Calculated properties

We ran TASK on r2SCAN geometries on GaAs (F-43m) with B on 3.12% of the Ga sites (6.9×10²⁰ cm⁻³) (periodic array of neutral dopants, at the undoped r2SCAN lattice, no spin-orbit coupling) (remark: not checked against measurements) and found that its energy shift on doping of the lowest component of the split conduction band minimum is -0.150 eV, its lowest-sublevel spectral weight of the split conduction band minimum (CBM) is 82 %, its E(2nd-lowest split CBM level, doped) − E_CBM(undoped) is 0.250 eV and its spectral weight (split conduction band edge, 2nd-lowest level) is 16 %.

When S-doped SiGe (F-43m, 7.3×10²⁰ cm⁻³, 3.12% of Ge sites substituted) (non-SOC calculation, atomically ordered alloy, regular array of charge-neutral dopants, local symmetry -43m, undoped lattice constants from r2SCAN) is calculated with TASK on r2SCAN geometries (remark: not checked against measurements; another form is close in energy, and other methods may prefer it; its carriers are neither clearly free nor bound; the conduction band edge is ill-defined), the energy shift on doping of the lowest component of the split conduction band minimum is -0.322 eV, the lowest-sublevel spectral weight of the split conduction band minimum (CBM) is 46 %, the E(2nd-lowest split CBM level, doped) − E_CBM(undoped) is -0.027 eV, the spectral weight (split conduction band edge, 2nd-lowest level) is 14 %, the shift of the third-lowest component of the split CBM relative to the undoped CBM is 0.220 eV and the spectral weight of the third-lowest level into which the conduction band edge splits is 38 %.

We ran DFT (r2SCAN) on O-doped GaSb (F-43m, 2.7×10²⁰ cm⁻³, 1.56% of Sb sites substituted) (neutral dopant superlattice, lattice fixed at the undoped r2SCAN+rVV10 value, 3m site, without SOC) (remark: not checked against measurements; another form is close in energy, and other methods may prefer it; the conduction band edge is ill-defined) and found that its energy shift on doping of the lowest component of the split conduction band minimum is -0.786 eV, its lowest-sublevel spectral weight of the split conduction band minimum (CBM) is 22 %, its E(2nd-lowest split CBM level, doped) − E_CBM(undoped) is 0.080 eV, its spectral weight (split conduction band edge, 2nd-lowest level) is 63 %, its shift of the third-lowest component of the split CBM relative to the undoped CBM is 0.383 eV and its spectral weight of the third-lowest level into which the conduction band edge splits is 9 %.

When MgZnO2 (Pmc21) with Sb on 6.25% of the Zn sites (1.3×10²¹ cm⁻³) (ordered alloy, periodic array of neutral dopants, at the undoped r2SCAN lattice, site symmetry m, no spin-orbit coupling) is calculated with HSE06 on r2SCAN geometries (remark: not checked against measurements; another form is close in energy, and other methods may prefer it), the energy shift on doping of the lowest component of the split conduction band minimum is -2.789 eV, the lowest-sublevel spectral weight of the split conduction band minimum (CBM) is 17 %, the E(2nd-lowest split CBM level, doped) − E_CBM(undoped) is 0.196 eV and the spectral weight (split conduction band edge, 2nd-lowest level) is 79 %.

We ran TASK on r2SCAN geometries on cubic SrTiO3 (Pm-3m) with Sb on 12.5% of the Ti sites (2.1×10²¹ cm⁻³) (periodic array of neutral dopants, at the undoped r2SCAN lattice, no spin-orbit coupling) (remark: not checked against measurements; forms that distort the whole host were lower) and found that its energy shift on doping of the lowest component of the split conduction band minimum is 0.205 eV, its lowest-sublevel spectral weight of the split conduction band minimum (CBM) is 70 %, its E(2nd-lowest split CBM level, doped) − E_CBM(undoped) is 0.535 eV and its spectral weight (split conduction band edge, 2nd-lowest level) is 22 %.

When GaAlAs2 (space group P-4m2) in which Be replaces 3.12% of the Ga atoms (3.4×10²⁰ cm⁻³) (periodically doped ordered alloy, neutral impurities, r2SCAN cell parameters from before doping, excluding SOC) is calculated with DFT (r2SCAN) (remark: not checked against measurements), the energy shift on doping of the lowest component of the split conduction band minimum is 0.032 eV, the lowest-sublevel spectral weight of the split conduction band minimum (CBM) is 91 %, the E(2nd-lowest split CBM level, doped) − E_CBM(undoped) is 0.120 eV and the spectral weight (split conduction band edge, 2nd-lowest level) is 7 %.

When Si (Fd-3m) with S on 3.12% of the Si sites (1.5×10²¹ cm⁻³) (periodic array of neutral dopants, at the undoped r2SCAN lattice, no spin-orbit coupling) is calculated with HSE06 on r2SCAN geometries (remark: not checked against measurements; its carriers are neither clearly free nor bound; the conduction band edge is ill-defined), the energy shift on doping of the lowest component of the split conduction band minimum is -0.438 eV, the lowest-sublevel spectral weight of the split conduction band minimum (CBM) is 57 %, the E(2nd-lowest split CBM level, doped) − E_CBM(undoped) is 0.209 eV and the spectral weight (split conduction band edge, 2nd-lowest level) is 37 %.

When substitutionally W-doped MgZnO2 (Pmc21, 6.25% of Mg sites, 1.3×10²¹ cm⁻³) (ordered alloy host, neutral dopants in a periodic supercell, lattice fixed at undoped r2SCAN values, Cs site, without spin-orbit coupling) is calculated with TASK on r2SCAN geometries (remark: not checked against measurements; another form is close in energy, and other methods may prefer it; the conduction band edge is ill-defined), the energy shift of the lowest minority-spin split CBM level relative to the undoped host is -0.887 eV, the spectral weight (SW) of the lowest-energy minority-spin level arising from CBM splitting is 48 %, the doping-induced shift of the second-lowest level of the split conduction band edge (minority spin) is 0.552 eV and the host CBM character of the second-lowest CBM-derived minority-spin level is 49 %.

We ran DFT (r2SCAN) on tin-doped cubic SrTiO3 (space group Pm-3m), 3.7% Ti-site substitution, 6.2×10²⁰ cm⁻³ (periodic charge-neutral doping, pristine r2SCAN lattice constants, SOC not included) (remark: not checked against measurements; forms that distort the whole host were lower) and found that its energy shift on doping of the lowest component of the split conduction band minimum is 0.027 eV, its lowest-sublevel spectral weight of the split conduction band minimum (CBM) is 82 %, its E(2nd-lowest split CBM level, doped) − E_CBM(undoped) is 0.320 eV and its spectral weight (split conduction band edge, 2nd-lowest level) is 14 %.

We ran TASK on r2SCAN+rVV10 geometries on 2H-WS2 (P63/mmc) with a substitutional Sb_S density of 7.7×10²⁰ cm⁻³ (2.08% of the S sublattice) (bulk layered material, ordered neutral dopants, lattice constants fixed at pristine r2SCAN+rVV10 values, SOC neglected) (remark: not checked against measurements) and found that its energy shift on doping of the lowest component of the split conduction band minimum is -0.012 eV, its lowest-sublevel spectral weight of the split conduction band minimum (CBM) is 85 %, its E(2nd-lowest split CBM level, doped) − E_CBM(undoped) is 0.082 eV and its spectral weight (split conduction band edge, 2nd-lowest level) is 10 %.

When Se-substituted GaP (F-43m, P-site dopant fraction 6.25%, dopant concentration 1.5×10²¹ cm⁻³) (periodic charge-neutral doping, pristine r2SCAN lattice constants, SOC not included) is calculated with LAK on r2SCAN geometries (remark: not checked against measurements), the energy shift on doping of the lowest component of the split conduction band minimum is -0.112 eV, the lowest-sublevel spectral weight of the split conduction band minimum (CBM) is 83 %, the E(2nd-lowest split CBM level, doped) − E_CBM(undoped) is 0.255 eV and the spectral weight (split conduction band edge, 2nd-lowest level) is 14 %.

We ran HSE06 on r2SCAN geometries on SiC (polytype 4H, P63mc) with 7.6×10²⁰ cm⁻³ of S impurities at 1.56% occupancy of the C sublattice (ordered neutral dopants, h site next to 4 Si, undoped-host r2SCAN lattice, site symmetry Cs, no SOC) (remark: not checked against measurements; another form is close in energy, and other methods may prefer it) and found that its energy shift on doping of the lowest component of the split conduction band minimum is -1.144 eV, its lowest-sublevel spectral weight of the split conduction band minimum (CBM) is 12 %, its E(2nd-lowest split CBM level, doped) − E_CBM(undoped) is -0.044 eV, its spectral weight (split conduction band edge, 2nd-lowest level) is 75 %, its shift of the third-lowest component of the split CBM relative to the undoped CBM is 0.128 eV and its spectral weight of the third-lowest level into which the conduction band edge splits is 8 %.

We ran LAK on r2SCAN geometries on P63mc ZnO containing 1.2×10²¹ cm⁻³ of Tl_Zn substitutional defects (2.78% of Zn sites) (regularly spaced neutral dopants, constrained to the pristine r2SCAN cell, no SO coupling) (remark: not checked against measurements; its carriers are neither clearly free nor bound; the conduction band edge is ill-defined) and found that its energy shift upon doping of the lowest majority-spin level of the split conduction band minimum is -0.563 eV, its spectral weight of the lowest sublevel of the split conduction band edge (majority spin) is 72 %, its change in energy on doping of the second-lowest component of the split majority-spin conduction band edge is 0.981 eV and its w2 of the split conduction band minimum (majority spin) is 27 %.

When O-doped InSb (F-43m, 4.5×10²⁰ cm⁻³, 3.12% of Sb sites substituted) (neutral dopant repeated periodically, cell clamped at the dopant-free r2SCAN+rVV10 lattice, SO coupling ignored) is calculated with HSE06 on r2SCAN geometries (remark: not checked against measurements; its carriers are neither clearly free nor bound; the conduction band edge is ill-defined), the energy shift on doping of the lowest component of the split conduction band minimum is -0.845 eV, the lowest-sublevel spectral weight of the split conduction band minimum (CBM) is 46 %, the E(2nd-lowest split CBM level, doped) − E_CBM(undoped) is 0.449 eV, the spectral weight (split conduction band edge, 2nd-lowest level) is 40 %, the shift of the third-lowest component of the split CBM relative to the undoped CBM is 1.417 eV and the spectral weight of the third-lowest level into which the conduction band edge splits is 8 %.

When V-substituted 4H-SiC (P63mc, 6.25% of Si atoms replaced, dopant density 3.0×10²¹ cm⁻³) (periodic array of neutral dopants, site beside 4 C (quasi-cubic), at the undoped r2SCAN lattice, no spin-orbit coupling) is calculated with HSE06 on r2SCAN geometries (remark: not checked against measurements), the energy shift upon doping of the lowest majority-spin level of the split conduction band minimum is -0.155 eV, the spectral weight of the lowest sublevel of the split conduction band edge (majority spin) is 50 %, the change in energy on doping of the second-lowest component of the split majority-spin conduction band edge is 0.072 eV and the w2 of the split conduction band minimum (majority spin) is 32 %.

When HfS2(P-3m1):Cl_S 2.08%, 6.2×10²⁰ cm⁻³ (bulk layered material, ordered neutral dopants, lattice constants fixed at pristine r2SCAN+rVV10 values, SOC neglected) is calculated with HSE06 on r2SCAN+rVV10 geometries (remark: not checked against measurements), the energy shift on doping of the lowest component of the split conduction band minimum is -0.102 eV, the lowest-sublevel spectral weight of the split conduction band minimum (CBM) is 26 %, the E(2nd-lowest split CBM level, doped) − E_CBM(undoped) is -0.026 eV, the spectral weight (split conduction band edge, 2nd-lowest level) is 62 %, the shift of the third-lowest component of the split CBM relative to the undoped CBM is 0.119 eV and the spectral weight of the third-lowest level into which the conduction band edge splits is 11 %.

When Pb-doped InGaZnO4 (R3m, 25% of Ga sites substituted, 3.1×10²¹ cm⁻³) (Ga/Zn layer-ordered crystal, periodic neutral dopants, pristine r2SCAN cell, no SOC) is calculated with DFT (r2SCAN) (remark: not checked against measurements; its carriers are neither clearly free nor bound; the conduction band edge is ill-defined), the energy shift on doping of the lowest component of the split conduction band minimum is -0.942 eV, the lowest-sublevel spectral weight of the split conduction band minimum (CBM) is 77 %, the E(2nd-lowest split CBM level, doped) − E_CBM(undoped) is 1.501 eV and the spectral weight (split conduction band edge, 2nd-lowest level) is 21 %.

When substitutionally Nb-doped MgZnO2 (Pmc21, 12.5% of Zn sites, 2.6×10²¹ cm⁻³) (ordered alloy host, neutral dopants in a periodic supercell, lattice fixed at undoped r2SCAN values, Cs site, without spin-orbit coupling) is calculated with LAK on r2SCAN geometries (remark: not checked against measurements; the host is distorted throughout the cell; another form is close in energy, and other methods may prefer it; the conduction band edge is ill-defined), the energy shift of the lowest minority-spin split CBM level relative to the undoped host is -0.846 eV, the spectral weight (SW) of the lowest-energy minority-spin level arising from CBM splitting is 53 %, the doping-induced shift of the second-lowest level of the split conduction band edge (minority spin) is 1.326 eV and the host CBM character of the second-lowest CBM-derived minority-spin level is 33 %.

We ran HSE06 on r2SCAN geometries on cubic BN (F-43m) with C/(C+B) = 6.25% (5.3×10²¹ cm⁻³) (periodic dopant array, charge state q = 0, cell fixed to the undoped r2SCAN lattice, local symmetry 3m, no SOC) (remark: not checked against measurements; the conduction band edge is ill-defined) and found that its energy shift upon doping of the lowest majority-spin level of the split conduction band minimum is -2.786 eV, its spectral weight of the lowest sublevel of the split conduction band edge (majority spin) is 14 %, its change in energy on doping of the second-lowest component of the split majority-spin conduction band edge is 0.062 eV, its w2 of the split conduction band minimum (majority spin) is 66 %, its doping-induced energy shift of the 3rd-lowest sublevel of the split conduction band edge, majority spin is 0.942 eV and its spectral weight of the third-lowest level into which the conduction band edge splits, majority spin is 17 %.

We ran DFT (r2SCAN) on GaSb (F-43m) with Se on 6.25% of the Sb sites (1.1×10²¹ cm⁻³) (periodic array of neutral dopants, at the undoped r2SCAN+rVV10 lattice, no spin-orbit coupling) (remark: not checked against measurements) and found that its energy shift on doping of the lowest component of the split conduction band minimum is -0.381 eV, its lowest-sublevel spectral weight of the split conduction band minimum (CBM) is 84 %, its E(2nd-lowest split CBM level, doped) − E_CBM(undoped) is 0.758 eV and its spectral weight (split conduction band edge, 2nd-lowest level) is 10 %.

We ran HSE06 on r2SCAN geometries on Fd-3m diamond containing 2.8×10²¹ cm⁻³ of substitutional As (1.56% of all C sites) (periodic charge-neutral doping, pristine r2SCAN lattice constants, SOC not included) (remark: not checked against measurements) and found that its energy shift on doping of the lowest component of the split conduction band minimum is -0.416 eV, its lowest-sublevel spectral weight of the split conduction band minimum (CBM) is 47 %, its E(2nd-lowest split CBM level, doped) − E_CBM(undoped) is -0.163 eV and its spectral weight (split conduction band edge, 2nd-lowest level) is 50 %.

We ran r2SCAN on r2SCAN+rVV10 geometries on R3m γ-InSe with 6.25% Cl_Se (Cl concentration 1.1×10²¹ cm⁻³) (layered bulk, ordered neutral dopant array, site with 3 nearest In in its layer's upper half along z, undoped-host r2SCAN+rVV10 cell, no SOC) (remark: not checked against measurements) and found that its energy shift on doping of the lowest component of the split conduction band minimum is -0.250 eV, its lowest-sublevel spectral weight of the split conduction band minimum (CBM) is 68 %, its E(2nd-lowest split CBM level, doped) − E_CBM(undoped) is 0.202 eV and its spectral weight (split conduction band edge, 2nd-lowest level) is 29 %.